First-principles data

| compound | space group | system | method | remark | magnetic moment [Bohr magnetons per atom] |
|---|---|---|---|---|---|
| Cu$_3$Co$_3$Pt$_2$ | C222 | - | HSE06 hybrid DFT | doubtful: the cell isn't fully relaxed | 0.91 |
| Pt$_4$NiRu | Amm2 | - | r2SCAN meta-GGA | - | 0.63 |
| OsK$_2$Cs$_2$O$_4$ | C2/m | - | HISS | - | 0.22 |
| Fe$_2$VC | Pna2$_1$ | - | rev-vdW-DF2 | - | 0.58 |
| NiPt$_3$AgFe$_5$ | Pmm2 | - | GAM | - | 1.71 |
| Cr$_2$LaP$_2$ | I4/mmm | - | rev-vdW-DF2 | - | 0.29 |
| Pd$_2$Pt$_5$Fe$_5$ | - | film, in (100) orientation,, thickness ≈ 12 Å, indices referred to the ordered cell, Mn substituted for the outermost Fe | HSE06 hybrid DFT | - | 1.69 |
| Gd$_2$SCl$_4$ | C2/c | (001) facet, slab thickness = 6.8 Å | GGA-PBEsol | - | 2.00 |
| ZnCo$_4$ | I4/m | (110) facet, slab thickness = 11.8 Å | HSE06 hybrid DFT | doubtful: the cells may be in different spin or electronic states, so their differences needn't come from the stated change | 1.55 |
| FeMnSc$_2$CGe$_2$ | Cm | (010) facet, slab thickness = 3.7 Å | GGA-PBEsol | - | 0.46 |
| CoHf$_2$N$_2$ | Fmmm | - | HSE06 hybrid DFT | - | 0.16 |
| RuCrNb$_2$ | P4/mmm | (110) facet, slab thickness = 4.4 Å | WC | - | 0.37 |